When FeRh<sub>8</sub> (I4/mmm) is calculated with DFT (r2SCAN), the saturation magnetization is 0.18 T and the degree of spin polarisation at the Fermi energy is 18 %.
We ran DFT (r2SCAN) on SrLa<sub>2</sub>Au (P4mm) and found that its saturation magnetization is 0.11 T and its degree of spin polarisation at the Fermi energy is 4 %.
We ran r²SCAN+rVV10 on Ba<sub>6</sub>RhF (C2/m) and found that its saturation magnetization is 0.028 T and its degree of spin polarisation at the Fermi energy is -1 %.
We ran r²SCAN+U+rVV10 on CuMn<sub>3</sub>O<sub>8</sub> (R-3m) and found that its saturation magnetization is 0.75 T and its degree of spin polarisation at the Fermi energy is -100 %.
When Cs<sub>3</sub>Li<sub>2</sub>PuCl<sub>9</sub> (P-3m1) is calculated with r²SCAN+rVV10, the saturation magnetization is 0.11 T.
We ran DFT (r2SCAN) on HfCoNiAl (F-43m) and found that its saturation magnetization is 0.42 T and its degree of spin polarisation at the Fermi energy is 73 %.
When ZrMn<sub>2</sub>Ge<sub>2</sub> (I4/mmm) is calculated with DFT (r2SCAN), the saturation magnetization is 0.73 T and the degree of spin polarisation at the Fermi energy is 4 %.
We ran r²SCAN+U on Pb<sub>2</sub>VO(SeO<sub>3</sub>)<sub>3</sub> (P2<sub>1</sub>/c) and found that its saturation magnetization is 0.049 T.
We ran DFT (r2SCAN) on Zr<sub>3</sub>Fe<sub>3</sub>CuGe<sub>2</sub> (P-62m) and found that its saturation magnetization is 0.58 T and its degree of spin polarisation at the Fermi energy is 8 %.
We ran DFT (r2SCAN) on Ba<sub>4</sub>LaSn<sub>3</sub>O<sub>12</sub> (Im-3m) and found that its saturation magnetization is 0.037 T and its degree of spin polarisation at the Fermi energy is -96 %.
We ran r²SCAN+rVV10 on La<sub>4</sub>FeCl<sub>5</sub> (C2/m) and found that its saturation magnetization is 0.039 T and its degree of spin polarisation at the Fermi energy is 34 %.
We ran r²SCAN+U on Ac<sub>3</sub>NpO<sub>7</sub> (Cmcm) and found that its saturation magnetization is 0.12 T.